First-principles data

formula	case	functional	remark	result
Si(111) with a single hydrogen atom chemisorbed on each first-layer silicon atom	etch step (*Si)2SiI2 → the surface without it + SiI2(g) (SiI2 leaving; once the site has reacted with 1 HI), 1.15 nm² surface cell	rev-vdW-DF2//r²SCAN+rVV10	r2SCAN+rVV10 missed its lab check on barriers; the saddle may be that of another motion	energy barrier 2.03 eV; effective activation energy Ea,eff (largest rise from any state to any subsequent state, desorption included) 2.61 eV
hydroxylated α-cristobalite SiO2(101) with 4.9 single silanols per nm²	reaction O-WCl4* + H2O + H2O → O-WCl3(OH)* + HCl + H2O (co-reactant's ligand exchange; following O-H* + WCl5 → O-WCl4* + HCl; the grafted W is bonded to one O and one OH of the surface), 1.63 nm² surface cell	HSE06-D3(BJ)//r²SCAN+rVV10	r2SCAN+rVV10 missed its lab check on barriers; a higher saddle may lie on the way; a lower path may exist; the saddle may be that of another motion	activation energy from the adsorbed state 1.41 eV; transition state energy with respect to the isolated reactants -0.70 eV; reverse barrier from an intermediate 0.99 eV; Ea,overall incl. desorption (largest energy increase from any state to a later one) 2.17 eV
chlorinated monoclinic HfO2(-111), with 9.2 Cl per nm²	ligand transfer Cl* + Ga(CH3)3 → CH3* + GaCl(CH3)2, which hands CH3 to a top Hf atom (originally bonded to 4 O and 3 Cl), 1.31 nm² cell	ωB97M-V//r²SCAN+rVV10	r2SCAN+rVV10 missed its lab check on barriers; a lower path may exist; includes the strain of a crowded layer; the saddle may be that of another motion	activation energy from the adsorbed state 1.56 eV; TS energy relative to separated reactants 1.02 eV; Ea,overall (largest rise from any state to a later one, incl. desorption) 1.56 eV
Ge(111) with a single hydrogen atom chemisorbed on each first-layer germanium atom	etch step (*Ge)GeH2Cl + H2O(g) → *GeH + GeH2Cl(OH)(g) (H2O breaking the last Ge-Ge back bond), 1.25 nm² surface cell	RPBE//r²SCAN+rVV10	r2SCAN+rVV10 missed its lab check on barriers	activation energy from the adsorbed state 1.57 eV; barrier height relative to the separated reactants 1.56 eV; energy barrier for the back reaction from the adsorbed product complex 1.29 eV
hydroxylated α-Al2O3(0001), with 15.3 bridging OH per nm²	reaction O-Al(iBu)2* + H2O → O-Al(iBu)(OH)* + isobutane (co-reactant's ligand exchange; following O-H* + Al(iBu)3 → O-Al(iBu)2* + isobutane; the grafted Al is bonded to one O and one OH of the surface), 1.37 nm² supercell	rev-vdW-DF2//r²SCAN+rVV10	r2SCAN+rVV10 missed its lab check on barriers	activation energy from the adsorbed state 0.81 eV; ETS relative to the separated reactants 0.13 eV; back-reaction barrier from the surface-bound products 2.21 eV
β-Si3N4(0001) with surface group densities of 6.0 nm⁻² for NH2 and 6.0 nm⁻² for NH	etch step (*N)2Si(OH)2 + HF(g) → (*N)SiF(OH)2 + *NH (HF breaking the Si-N back bond; once the site has reacted with 1 H2O; the site also has a dative bond to *NH2), 1.50 nm² surface cell	rev-vdW-DF2//r²SCAN+rVV10	r2SCAN+rVV10 missed its lab check on barriers; a higher saddle may lie on the way; a lower path may exist; includes the relief of any strain from the step before	activation energy from the adsorbed state 1.29 eV; barrier height relative to the separated reactants 0.48 eV